When ZnS (110) [F-43m] grown on Sc2S3 (001) [Fddd] is calculated with r2SCAN+rVV10 with HSE06 band edges, the barrier height for holes going from ZnS to Sc2S3 is -0.157 eV and the barrier height for electrons going from Sc2S3 to ZnS is 1.31 eV.

We ran r2SCAN+rVV10 with HSE06 band edges on CuCl (110) [F-43m] grown on Cu2GeSe3 (010) [Cc] and found that its barrier height for holes going from CuCl to Cu2GeSe3 is -0.761 eV and its barrier height for electrons going from Cu2GeSe3 to CuCl is 1.12 eV.

When Fm-3m BaS(100) on Pna21 CdP2(010) is calculated with r2SCAN+rVV10 with HSE06 band edges, the barrier height for holes going from BaS to CdP2 is -1.53 eV and the barrier height for electrons going from CdP2 to BaS is -0.582 eV.

When GeTe (100) [Fm-3m] grown on SnO2 (100) [P42/mnm] is calculated with r2SCAN+rVV10 with HSE06 band edges, the barrier height for holes going from GeTe to SnO2 is 3.79 eV and the barrier height for electrons going from SnO2 to GeTe is 1.21 eV.

We ran r2SCAN+rVV10 with HSE06 band edges on Na2HgO2 (110) [I4/mmm] grown on SnO2 (100) [P42/mnm], fit 3 and found that its barrier height for holes going from Na2HgO2 to SnO2 is 1.93 eV and its barrier height for electrons going from SnO2 to Na2HgO2 is 1.87 eV.

When ZnSe (110) [F-43m] grown on BAsO4 (100) [I-4] is calculated with r2SCAN+rVV10 with HSE06 band edges, the barrier height for holes going from ZnSe to BAsO4 is 5.34 eV and the barrier height for electrons going from BAsO4 to ZnSe is 0.939 eV.

When F-43m GaAs(110) on I4/mmm Bi2O2Se(103) is calculated with r2SCAN+rVV10 with HSE06 band edges, the barrier height for holes going from GaAs to Bi2O2Se is 1.06 eV and the barrier height for electrons going from Bi2O2Se to GaAs is 1.42 eV.

We ran r2SCAN+rVV10 with HSE06 band edges on ScTaO4 (010) [P2/c] grown on GaN (10-10) [P63mc] and found that its barrier height for holes going from ScTaO4 to GaN is -2.09 eV and its barrier height for electrons going from GaN to ScTaO4 is 0.503 eV.